Formula; Space group; System; Theory; Remark; Result; observed
AlPd5Pt2; Pbam, orthorhombic; -; BLYP; -; density of states within about 0.4 eV of the Fermi level 1.025 states/eV per atom; -
Ga6PAs2Sb3; Cm, monoclinic; neutral P antisite on the Sb site (site 1 of 3), supercell of 36 atoms; r2SCAN50; -; "computed widest gap near the Fermi level 3.159 eV; computed gap between filled and empty levels 3.159 eV"; -
Zn2Mg2Sr; I4/mmm, tetragonal; -; r2SCAN; -; formation energy -0.18 eV/atom; -
MnPtNi4; P2/m; -; r2SCAN+rVV10; -; "density of states within about 0.4 eV of the Fermi level 0.776 states/eV per atom; spin polarisation near the Fermi level -50.87 %; largest spin moment on one atom 3.778 μB"; -
orthorhombic AgCNS; -; Ti substitutional on Ag, 1-in-8 replacement; HISS; -; "computed gap between filled and empty levels 2.240 eV; net spin moment of the cell 1 μB; largest spin moment on one atom 1.204 μB"; -
RhNb; Pmma, orthorhombic; (110) slab, t_film = 6.5 Å; HSEsol; -; work function 3.94 eV; -
Sc2Pd4ZnIn; R-3m; -; r2SCAN; -; "lattice constant a 4.540 Å; lattice constant c 22.32 Å"; -
NiPt2Pd3Ge3; Pm, monoclinic; -; TM; -; density of states within about 0.4 eV of the Fermi level 0.270 states/eV per atom; -
SnZnRh4Sc2; R-3m, rhombohedral; (10-10) slab, t_film = 3.8 Å; PET-OMat-S (machine-learned potential); -; surface energy 1.63 J/m2; -
ScHf2Zr4Ti; P4/mmm; neutral Ti interstitial, 32-atom cell, from the pure elements; OFR2; doubtful: it includes the strain energy of another functional's geometry; formation energy 1.99 eV; -
In2AgAu9; P4/mmm, tetragonal; Ni substitutional on Au (site 2 of 4), 1-in-18 replacement; r2SCAN; -; substitution energy 0.23 eV; -
AlCoMn2; F-43m, cubic; Zn substitutional on Mn (next to 4 Co and 4 Mn), 1-in-16 replacement; PBEsol; doubtful; "net spin moment of the cell 11 μB; largest spin moment on one atom 2.433 μB"; -
monoclinic TaBiBa2O6; -; Cs substitutional on Ba, 1-in-6 replacement; optB88-vdW; doubtful: it includes the strain energy of another functional's geometry; substitution energy 3.77 eV; -
Cs4HCl2Br; P2/m, monoclinic; Ba substitutional on Cs (next to 2 Br, 3 Cl and 1 H), 1-in-16 replacement; PBEsol; -; substitution energy 0.70 eV; -
GaPt3Fe; C2/c, monoclinic; (001) slab, t_film = 6.6 Å; r2SCAN; -; "mean distance to the nearest neighbour 2.545 Å; distance between the film's outermost nuclei 4.595 Å; shortest distance between two atoms 2.472 Å"; -
AlMoSb; I4mm, tetragonal; (100) slab, t_film = 5.2 Å; PBEsol; -; surface energy 1.86 J/m2; -
CuAl; P2_1/m, monoclinic; (010) slab, t_film = 11.9 Å; r2SCAN; -; density of states within about 0.2 eV of the Fermi level 0.289 states/eV per atom; -
AlHgNb4C2; Amm2, orthorhombic; -; r2SCAN; -; "lattice constant a 14.05 Å; lattice constant b 3.160 Å; lattice constant c 5.479 Å; density 8.508 g/cm³; mean distance to the nearest neighbour 2.368 Å; mean distance from Hg to its 12 nearest neighbours 3.095 Å"; -
SrCO3; R32, rhombohedral; -; r2SCAN; -; "lattice constant a 5.158 Å; lattice constant c 9.464 Å; density 3.373 g/cm³; mean distance to the nearest neighbour 1.538 Å; mean distance from Sr to its 6 nearest neighbours 2.522 Å"; SrCO3 (Pnma): density = 3.7 g/cm³ (288 to 298 K)
GaY2CaO; P4/mmm, tetragonal; -; mBEEF; -; volume 21.1 Å³/atom; -
GaAlNi8Y4Ge6; I-42m, tetragonal; -; N12; doubtful: it includes the strain energy of another functional's geometry; formation energy -0.82 eV/atom; -
ordered Hf0.5Zr0.5B2; P6/mmm, hexagonal; Ti substitutional on Zr, 1-in-4 replacement; r2SCAN; -; "lattice constant a 3.134 Å; lattice constant c 6.972 Å; mean distance from the doped site to its 12 nearest neighbours 2.502 Å; change in volume per atom -1.923 %"; -
Cs2PdTeSe; Pmc21; -; PBEsol; -; "hole mass (harmonic mean over directions) 1.617 m_e; shear modulus (Hill average) 6.53 GPa; Young's modulus (Hill average) 18.03 GPa; highest zone-centre vibration of the computed cell 217.5 cm⁻¹; Poisson's ratio (Hill average) 0.380; longitudinal speed of sound in a polycrystal 2.439 km/s"; -
Al3Co2; I4/mmm, tetragonal; (101) slab, t_film = 8.6 Å; HISS; doubtful; work function 4.18 eV; -
Mo5Ag2; I4/mmm; Zn substituting for Ag, 25% Zn; r2SCAN; doubtful; lattice constant c 22.57 Å; -
Fe2CaC2; Fddd, orthorhombic; -; PBEsol; -; "lattice constant a 5.700 Å; lattice constant b 8.299 Å; lattice constant c 9.210 Å; density 5.360 g/cm³; mean distance to the nearest neighbour 2.039 Å; mean distance from Fe to its 4 nearest neighbours 1.905 Å"; -
GaIrFeHf; F-43m, cubic; -; PET-OMat-S (machine-learned potential); -; "longitudinal speed of sound in a polycrystal 4.702 km/s; transverse speed of sound in a polycrystal 2.511 km/s; elastic Debye temperature 340.0 K"; -
PtTi2Si2; P4/mbm, tetragonal; neutral Ti vacancy, supercell of 30 atoms; HSE06; -; density of states within about 0.4 eV of the Fermi level 0.356 states/eV per atom; -
Ga2Y4O; I4/mmm, tetragonal; (100) slab, t_film = 11.2 Å; HSE06; doubtful: this k-mesh is coarse for a metal; work function 3.01 eV; -
Ga10NiLa2; I4/mmm, tetragonal; neutral Ga vacancy (site 1 of 4), supercell of 26 atoms; r2SCAN; -; "mean outward shift of the defect site's first shell of neighbours -0.162 Å; largest shift of a host atom 0.163 Å"; -
PtWCr2; Ama2, orthorhombic; -; SevenNet-0 (machine-learned potential); -; volume 14.0 Å³/atom; -
Fe2O3; R-3c; -; HSE06; -; largest spin moment on one atom 0.992 μB; Fe2O3 (hematite, R-3c): ordered moment = 4.9 μB (for Fe, bulk)